## Cu at the Σ9 (221)[1-10] symmetric tilt grain boundary in fcc Al, 1.04 solute atoms per nm²
RPBE results
remark: the same calculation in r2SCAN missed its lab check
segregation energy at the most favorable segregation site, referenced to the lowest-energy bulk Al site (negative means segregation is favorable): -0.28 eV